ωB97M-V/SMD//B3LYP-D4 with 12 explicit outer waters predicts that the aqueous equilibrium [Ce(H2O)8]³⁺ + CH3O3S⁻ ⇌ [Ce(CH3O3S)(H2O)8]²⁺ (ligand, in any protonation state: methanesulfonate) (remark: this method missed its lab check; the method's mean absolute error on like measurements is 2.5 log units) has a base-10 logarithm of the binding constant K at 25 °C of 3.8 and a Δ_rG° at 25 °C of -21.7 kJ/mol.
DD-r2SCAN gives N on O's site next to Sc on Mg's site in MgO [Fm-3m] (in its lowest form at each charge) (remark: the supercell may bias an open shell's anisotropy; not checked against measurements) an algebraically smallest eigenvalue of P_ij, the elastic dipole tensor, in the +1 charge state with E_F at the valence-band edge (positive if the crystal expands) of 5.1 eV, a second-largest principal value of the elastic dipole tensor P_ij at q = +1 with the Fermi level at the valence band edge (positive sign for expansion) of 9.3 eV and a highest principal component of the elastic dipole tensor, P_max (charge state +1, Fermi level at the valence band maximum, positive for expansion of the host) of 11.7 eV.
PBEsol on HSE06 geometries gives Ga on Si's site next to Te on Si's site in diamond cubic Si [Fd-3m] (charge 0, spin 1/2, about C3v symmetry, nucleus: Te with 3 Si at 2.61 to 2.62 Å and 1 Ga at 2.72 Å, part of the defect, 2.61 Å from the atom with the most spin) (remark: the cell is far too small for this state; sensitive to the k-mesh; the isotropic part lacks core polarization; in a test radical the isotropic part was over 25% off the all-electron value) an isotropic ¹²⁵Te hyperfine coupling a of -1828 MHz and an anisotropic ¹²⁵Te hyperfine constant b (A∥ = a + 2b) of -16.0 MHz.
BEEF-vdW on rev-vdW-DF2 geometries predicts that an ordered monolayer of the sulfonic acid C6H6O3S (R-SO3H → RSO3* + ½ H2, R = phenyl) on adsorbate-free Ir(111) surface (2-molecule cell, 3.93 molecules/nm²) (remark: not checked against measurements; a thicker slab probably binds a little more strongly) has an energy of reaction per attached molecule starting from the unfunctionalised substrate and the gas (negative if downhill) of -0.75 eV.